With r2SCAN+rVV10, we obtain for Cs₄HgP₂S₈ in P-1 a mean atoms-in-molecules (AIM) charge on Cs of 0.82 e, a mean atoms-in-molecules (AIM) charge on Hg of 0.55 e, a mean atoms-in-molecules (AIM) charge on P of 1.63 e and a mean atoms-in-molecules (AIM) charge on S of -0.89 e.
Calculations on Ba2Sr2La2Cu6O13 in Fmm2 with r2SCAN+U yield a mean atoms-in-molecules (AIM) charge on Ba of 1.55 e, a mean atoms-in-molecules (AIM) charge on Sr of 1.62 e, a mean atoms-in-molecules (AIM) charge on La of 2.11 e, a mean atoms-in-molecules (AIM) charge on Cu of 1.02 e and a mean atoms-in-molecules (AIM) charge on O of -1.28 e.
Calculations on Tb₃FeAlS₇ in P6₃ with r2SCAN yield a mean atoms-in-molecules (AIM) charge on Tb of 1.98 e, a mean atoms-in-molecules (AIM) charge on Fe of 1.07 e, a mean atoms-in-molecules (AIM) charge on Al of 2.36 e and a mean atoms-in-molecules (AIM) charge on S of -1.34 e.
Calculations on SrRh₂Sn in P6₃/mmc with r2SCAN yield a mean atoms-in-molecules (AIM) charge on Sr of 1.39 e, a mean atoms-in-molecules (AIM) charge on Rh of -0.80 e and a mean atoms-in-molecules (AIM) charge on Sn of 0.21 e.
With r2SCAN, we obtain for Li5Pt2H9 in I4/mcm a mean atoms-in-molecules (AIM) charge on Li of 0.89 e, a mean atoms-in-molecules (AIM) charge on Pt of -0.60 e and a mean atoms-in-molecules (AIM) charge on H of -0.36 e.
Calculations on In3Se in R-3m with r2SCAN+rVV10 yield a mean atoms-in-molecules (AIM) charge on In of 0.31 e and a mean atoms-in-molecules (AIM) charge on Se of -0.92 e.
With r2SCAN+rVV10, we obtain for C₂₈H₂₄O₄S₄ in P-1 a mean atoms-in-molecules (AIM) charge on C of 0.07 e, a mean atoms-in-molecules (AIM) charge on H of 0.10 e, a mean atoms-in-molecules (AIM) charge on O of -1.18 e and a mean atoms-in-molecules (AIM) charge on S of 0.13 e.
With r2SCAN, we obtain for KPrO₂ in R-3m a mean atoms-in-molecules (AIM) charge on K of 0.81 e, a mean atoms-in-molecules (AIM) charge on Pr of 2.11 e and a mean atoms-in-molecules (AIM) charge on O of -1.46 e.